{"formula": "HfZrO4", "sg": "Pc", "case": "La on Zr's site next to Sc on Hf's site, polar orthorhombic phase, Hf and Zr in alternate (001) planes, charge -1, spin 1/2, about C1 symmetry, nucleus: Sc with 7 O at 2.03 to 2.40 Å, part of the defect, 2.09 Å from the atom with the most spin", "xc": "r2SCAN on HSE06 geometries", "remark": "transition-metal guests' couplings missed their lab check; this charge is never the stable one", "Fermi contact hyperfine coupling of ⁴⁵Sc [MHz]": -15.2, "⁴⁵Sc dipolar hyperfine coupling constant T (A∥ = a_iso + 2T) [MHz]": 0.97}
{"formula": "rutile GeO2", "sg": "P42/mnm, no. 136", "case": "mercury at the germanium position (Hg_Ge), charge -1, spin 1/2, about D2h symmetry, nucleus: Ge with 6 O at 1.85 to 1.90 Å, 3.45 Å from the atom with the most spin, mean of 4 alike", "xc": "HSE06", "remark": "the isotropic part lacks core polarization", "isotropic hyperfine coupling A_iso of the ⁷³Ge nucleus [MHz]": 1.95, "⁷³Ge axial hyperfine parameter b (defined by A∥ = a + 2b) [MHz]": -0.15}
{"formula": "amorphous GeSe", "case": "reaction Ge-Ge + H2O → Ge-OH + H-Ge of one molecule with one Ge-Ge bond, at one 2.56 Å bond picked as typical, with the attacked Ge bonded to 1 Se and 2 Ge, and the leaving Ge to 1 Se and 3 Ge at angles of 98°, 128° and 132° to the bond", "xc": "r2SCAN on r2SCAN+rVV10 geometries", "remark": "not checked against measurements; a learned potential made the glass; other bonds change too; includes a lasting rearrangement of the glass", "initial-state energy (molecule next to the bond) referenced to the free gas and the bare glass [eV]": 0.10}
{"formula": "aqueous-phase reaction [SiH2(OH)(BH3)]⁻ + NH2OH → [BH4]⁻ + SiH2(OH)(ONH2)", "case": "1 M undissociated species in pure water, implicit solvent only", "xc": "DLPNO-CCSD(T)/CBS//B3LYP-D4 plus ωB97M-V/SMD solvation", "remark": "checked against only a few measurements; continuum solvation is poor at so high a charge", "reaction free energy at 25 °C [kJ mol⁻¹]": -89.8}
{"formula": "TiAlN2", "sg": "I41/amd, no. 141", "case": "boron trapped by the aluminum vacancy, B incorporated from B2H6 (releasing H2), 3 N neighbours, one Ti_Al antisite, including vacancy formation, removed Al referred to elemental Al", "xc": "PBEsol on rescaled r2SCAN geometries", "remark": "not checked against measurements", "E_sol (no ZPE) [eV]": 2.57, "zero-point-corrected dissolution energy (zero-point term from r²SCAN) [eV]": 2.28}
{"formula": "fluorinated monoclinic HfO2(-111), with 18.3 F per nm²", "case": "Ti atom (bonded to 4 Cl, and to 2 F of the surface) of intact adsorbed TiCl4, coverage 0.76 per nm²", "xc": "r2SCAN ΔSCF on r2SCAN+rVV10 geometries", "remark": "its lab check passed, but had no case like this; the surface is metastable, as it has a lower form; partly dissociated, with a bond stretched by over 18%; its calibration, in a metal, may not carry over; a bond of the surface opens; less sure for a transition metal in a compound", "Ti 2p3/2 binding energy (referenced to the vacuum level of the adsorbate-free surface, calibrated to one measured line) [eV]": 464.81}
{"formula": "F/Si(100)-(2×1) with F-Si-Si-F dimers", "case": "etch step (*Si)2(*SiF)SiF + NF3(g) → (*Si)(*SiF)SiF2 + *Si(NF2) (NF3 breaking the Si-Si back bond), cell area 1.18 nm²", "xc": "HSE06-D3(BJ)//r2SCAN+rVV10", "remark": "not checked against measurements; other bonds change too", "reaction energy from separated reactants to product [eV]": -1.46}
{"formula": "zinc-blende GaAs", "sg": "F-43m, no. 216", "case": "iridium in an interstitial position (Ir_i), charge +2, spin 1/2, about Cs symmetry, nucleus: Ga with 4 As at 2.46 to 2.47 Å, 4.14 Å from the atom with the most spin", "xc": "r2SCAN on HSE06 geometries", "remark": "rough, as it's sensitive to the k-mesh; the isotropic part lacks core polarization; in a test radical the isotropic part was over 25% off the all-electron value", "A_iso(⁶⁹Ga) [MHz]": 96.3, "axial hyperfine coupling constant b of ⁶⁹Ga (with A∥ = a + 2b) [MHz]": 6.52}
{"formula": "polar orthorhombic (Pca21) Hf0.5Zr0.5O2 with Zn on 3.12% of the cation sites and compensating vacancies on 1.56% of the O sites", "case": "(001) film at 0% biaxial strain, one quasi-random Zr16Hf15ZnO63 cell, lowest unconstrained path found for polarization reversal in 32 formula units", "xc": "HSE06 on r2SCAN+rVV10 geometries", "remark": "not checked against measurements; the path passes a structure below both polar states", "transition-state energy for polarization switching, relative to the initial polar state [meV per formula unit]": 36.8}
{"formula": "a-Ga-Zn-O (cation ratio Ga:Zn = 2:1)", "case": "Zn atom (with a share of the trapped electrons; neighbours O at 2.00, 2.01 and 2.08 Å; nearest metal Zn at 2.39 Å; 2.55 Å from the defect) at interstitial H (charge -1; as a hydroxyl; nearest metals Ga at 2.4 Å, Zn at 2.5 Å, Zn at 3.1 Å, Ga at 3.1 Å and Zn at 3.2 Å)", "xc": "r2SCAN ΔSCF", "remark": "not checked against measurements; a learned potential made the glass; it may ionize in a larger cell; metals trap two of the electrons; without the cell's charged background, about 0.2 eV higher per unit of positive charge", "zinc 2p core-level binding energy minus its mean value in the film without defects [eV]": -0.69}
{"formula": "Rh(CH2CHCH2)(CO)2(g) + 8 H2O(g) → Rh(s) + 5 CO2(g) + (21/2) H2(g)", "xc": "ωB97M-V with measured sublimation enthalpies", "remark": "this method missed its lab check", "reaction enthalpy at 298 K [eV]": 1.55}
{"formula": "dissociation of adsorbed HI into adsorbed H and I on Ru(0001) with 2.0 preadsorbed CH2CHCHCH2 per nm²", "case": "supercell area of 1.02 nm²", "xc": "r2SCAN+rVV10//rev-vdW-DF2", "remark": "the same calculation in rev-vdW-DF2 missed its lab check on clean surfaces' barriers; any barrier to entering the layer is left out", "apparent activation energy relative to the gas-phase reactant [eV]": -0.69}
{"formula": "clean wurtzite ZnO(10-10)", "case": "F atom (in F5W; bonded to W; F-W 1.87 Å) of the adsorbed product of the step WF6 → WF5* + F*, surface coverage 0.75 nm⁻²", "xc": "HSE06 ΔSCF on r2SCAN+rVV10 geometries", "remark": "its lab check passed, but had no case like this; the product may have lower forms; less sure, as electrons probably drifted into a level that the hole pulls down", "F 1s binding energy (referenced to the vacuum level of the adsorbate-free surface, calibrated to one measured line) [eV]": 690.45}
{"formula": "cubic La2O3", "sg": "Ia-3", "case": "Pd on La's site, on the 8a site with 6 O neighbours at a mean 2.45 Å", "xc": "DD-RSH-CAM", "minimum Pd–O interatomic distance in charge state +3 [Å]": 1.96, "palladium displacement from the lattice site in the +3 charge state [Å]": 0.32, "minimum Pd–O interatomic distance in charge state +1 [Å]": 2.08, "palladium displacement from the lattice site in the +1 charge state [Å]": 0.00, "minimum Pd–O interatomic distance in charge state -1 [Å]": 2.42, "palladium displacement from the lattice site in the -1 charge state [Å]": 0.00}
{"formula": "clean Ta(110)", "case": "reaction MoF6 → MoF5* + F* (dissociative adsorption), 1.23 nm² supercell", "xc": "r2SCAN+rVV10", "remark": "other bonds change too; the path was followed in a higher electronic state", "ZPE(product) − ZPE(separated reactants) [eV]": -0.05}
{"formula": "TS2 for cleavage of the Y–O bond of the Y2O3 model cluster YCl2(H2O)-OY(OH)2(H2O) by H3PO4 in water", "case": "3 further explicit waters, etchant at 1 mol/L, a path on which the metal first binds the new group; at this point: Y-O forms", "xc": "B3LYP-D4/C-PCM", "yttrium–oxygen separation along the bond to the leaving group [Å]": 2.264, "modulus of the imaginary frequency ωi [cm^-1]": 105, "interatomic distance r(Y-O) for the developing bond [Å]": 3.210, "∠(forming bond, bond to LG) [°]": 81}
{"formula": "(101) facet of SiO2 in the α-cristobalite phase capped with 4.9 OCH3 per nm²", "case": "Cl atom (bonded to Hf; one of 4 alike) of intact adsorbed HfCl4, surface coverage 0.61 nm⁻²", "xc": "PBEsol ΔSCF on r2SCAN+rVV10 geometries", "remark": "not checked against measurements", "Cl 2p3/2 binding energy shift relative to Cl bonded to Hf in gas-phase HfCl4 [eV]": -3.09}
{"formula": "O vacancy capturing one H in amorphous In-Si-O (In:Si = 14:1)", "case": "3-In environment, 3-site mean", "xc": "HSE06", "remark": "a learned potential made the glass; not checked against measurements; leaves out levels buried in the valence band; some of its traps are shallow in r2SCAN, and may ionise in a larger cell", "Ed − EC (filled KS defect level), q = -1 [eV]": -0.57}
{"formula": "the aqueous cleavage of the Si-Ge bond of Si(GeH3)2(OH)-GeH3 (a cluster model of SiGe) by NH2O⁻", "case": "3 further explicit waters, etchant at 1 mol/L, associative path", "xc": "ωB97M-V/C-PCM//B3LYP-D4", "remark": "this method missed its lab check; the vibrations don't confirm a saddle", "Gibbs energy at 25 °C of the second transition state, where the silicon–germanium bond breaks, referenced to infinitely separated reactants [kJ mol⁻¹]": -20.0}
{"formula": "amorphous In-Ga-Zn-O (In:Ga:Zn = 5:1:6)", "case": "O atom (bonded to 1 Ga and 2 Zn; 3.37 Å from the defect) at an O vacancy (charge +2; the missing O was bonded to 1 In and 3 Zn; nearest metals Zn at 2.2 Å, In at 2.3 Å, Zn at 2.3 Å, Zn at 2.9 Å and Zn at 3.7 Å)", "xc": "r²SCAN", "remark": "such values missed their lab check; a learned potential made the glass; includes a lasting rearrangement of the glass", "¹⁷O C_Q [MHz]": 5.02, "quadrupole asymmetry parameter η": 0.59}
{"formula": "the aqueous conversion of [Ce(C7H5O2)(H2O)7]²⁺ (capped square antiprismatic, doublet, ligand bound by 2 carboxyl O) to [Ce(C7H5O2)(H2O)6]²⁺ (dodecahedral, doublet, ligand bound by 2 carboxyl O)", "case": "balanced by liquid water; ligand, in any protonation state: benzoate", "xc": "LC-ωPBE-D3(BJ)/SMD//B3LYP-D4 with no outer waters", "remark": "not checked against measurements", "Gibbs energy change under standard-state conditions at 25 °C [kJ mol⁻¹]": -2.5}
{"formula": "the reaction Ni(iPr-dad)2* → Ni(CH3CH(CH3)NCHCHNC(CH3)CH3)(iPr-dad)* + H* on Ni/Si-terminated NiSi(111) precovered with 3.9 Cl per nm²", "case": "1.54 nm² cell, iPr-dad: 1,4-diisopropyl-1,4-diazabutadiene", "xc": "rev-vdW-DF2", "remark": "this method missed its lab check on clean surfaces' barriers; the layer rearranges into a higher form than its reference, and a lower one may exist; the search may have missed a lower arrangement of the layer; any barrier to entering the layer is left out", "apparent activation energy relative to the gas-phase reactant [eV]": -0.77}
{"formula": "1T-HfS2-monolayer-supported Re2 cluster", "case": "most favorable adsorption geometry found, cluster unreacted with the surface", "xc": "HSE06+D3(BJ)//r2SCAN+rVV10", "remark": "the same calculation in r2SCAN+rVV10 missed its lab check; rests on an intact structure that is metastable against reacting with the surface; its magnetic state differs between methods; the flat form isn't level", "island binding energy per atom with respect to well-separated adatoms (> 0 if bound) [eV]": -0.13, "detachment energy of one atom to an isolated adatom [eV]": -0.26, "E_bind per atom, free-atom reference (positive = stable) [eV]": 3.42}
{"formula": "Co", "sg": "P63/mmc, no. 194", "case": "migration of the fluorine interstitial, FM", "xc": "r2SCAN on rescaled RPBE geometries", "remark": "not checked against measurements; this functional tends to overestimate metals' moments", "migration barrier for 3D diffusion without ZPE correction [eV]": 0.41, "migration energy Em for three-dimensional diffusion including RPBE ZPE [eV]": 0.38}
{"formula": "Fe_Ga near the a-Al2O3/a-InGaZnO4 interface", "case": "within a-InGaZnO4, 0.4 Å beyond interface 2, first shell of 5 O", "xc": "HSE06", "remark": "one site in one model", "net magnetic moment (spin only) in charge state +1 [μB]": 4, "nearest-neighbour distance of the Fe atom (Fe–O), q = +1 [Å]": 1.742, "IAO charge of the Fe atom, charge state +1 [e]": 1.77, "Hirshfeld spin moment of the Fe atom carrying the most spin, charge state +1 [μB]": 3.47}
{"formula": "WN", "sg": "Pm-3m, no. 221", "case": "migration of the sulfur interstitial, in its equilibrium configuration S kicks out a host N atom and occupies its site", "xc": "r2SCAN + harmonic transition-state theory", "remark": "not checked against measurements; the lowest interstitial has a host atom off its site, which may take a high barrier to reach; in the undisturbed crystal it would dissolve less, bind to vacancies more strongly and perhaps move faster; one saddle of the network is mostly a move of host atoms, with an assumed prefactor; a lower path may have been missed; most of the impurity would be trapped at vacancies, so a measured diffusivity would be lower", "log10 of the diffusion coefficient in m²/s at 100 °C": -71.9, "log10 of the diffusion coefficient in m²/s at 400 °C": -43.0, "log10 of the diffusion coefficient in m²/s at 800 °C": -29.6, "Arrhenius activation energy Ea of diffusion at 400 °C [eV]": 4.81, "log₁₀ of the diffusivity prefactor in m²/s at 400 °C": -6.9}
{"formula": "clean Cu(100)", "case": "reaction NH3 → NH2* + H* (dissociative adsorption), 1.01 nm² supercell", "xc": "r2SCAN+rVV10", "remark": "not checked against measurements", "reactant adsorption energy (negative if bound) [eV]": -0.89, "reaction energy relative to the separated reactants [eV]": -0.65, "reaction energy at the most stable site found, from separated reactants to product [eV]": -0.70}
{"formula": "hexagonal GaN", "case": "nitrogen–tin complex (N_i–Sn_Ga), ground-state configuration in each charge state", "xc": "DD-r2SCAN", "remark": "the pair may not be bound; not checked against measurements", "minimum principal component of the elastic dipole tensor, charge state +2, Fermi level at the valence band maximum (positive for expansion) [eV]": 17.4, "intermediate principal component of the defect elastic dipole in charge state +2, Fermi energy at the valence-band maximum, positive for a defect that expands the host [eV]": 26.0, "most positive principal value of the elastic dipole tensor for charge state +2, Fermi level pinned at the VBM (positive for an expansive defect) [eV]": 34.1}
{"formula": "ZnO (P63mc) with Br on 1.39% of the O sites (5.9×10²⁰ cm⁻³)", "case": "periodic array of neutral dopants, at the undoped r2SCAN lattice, no spin-orbit coupling", "xc": "r²SCAN", "remark": "the same calculation in HSE06 missed its lab check", "Fermi level position above the VBM [eV]": 2.107, "blue shift of the absorption edge [eV]": 0.962, "electron optical mass [m0]": 0.395, "unscreened plasma energy ħω_p [eV]": 1.43}
{"formula": "gas-phase abstraction Ti(N(CH3)2)2Cl2 + CH3 → Ti(CH3NCH2)(N(CH3)2)Cl2 + CH4", "xc": "transition-state theory with Eckart tunneling on PW6B95-D3(BJ)//ωB97X-D3(BJ)", "remark": "not checked against measurements", "log10 k at 100 °C (high-pressure limit, k in cm³ molecule⁻¹ s⁻¹)": -16.0, "log10 k at 200 °C (high-pressure limit, k in cm³ molecule⁻¹ s⁻¹)": -15.5, "log10 k at 300 °C (high-pressure limit, k in cm³ molecule⁻¹ s⁻¹)": -15.1, "log10 k at 400 °C (high-pressure limit, k in cm³ molecule⁻¹ s⁻¹)": -14.9}
{"formula": "wet-etch step in which aqueous HF2⁻ breaks the Al-O bond of the Al2O3 cluster model AlCl2(H2O)-OAl(OH)2(H2O)", "case": "microsolvated by 3 extra waters, 1 mol/L etchant, metal binds the entering ligand first", "xc": "ωB97M-V/SMD//B3LYP-D4", "remark": "this method missed its lab check; includes the metal's uptake of water; the metal may hold too few waters; forms with a further bridge, which can be much lower, were left out", "electronic energy change from the isolated reactants to the product complex [kJ mol⁻¹]": -150.6}
{"formula": "wurtzite AlN", "case": "magnesium–germanium complex (Mg_Al–Ge_Al), charge +1, spin 1/2, about Cs symmetry, nucleus: Al with 4 N at 1.87 to 1.91 Å, 1.91 Å from the atom with the most spin, mean of 2 alike", "xc": "HSE06", "remark": "the isotropic part lacks core polarization", "isotropic component of the aluminum-27 hyperfine interaction [MHz]": -26.1, "²⁷Al dipolar hyperfine coupling b (A∥ = a_iso + 2b) [MHz]": 1.01}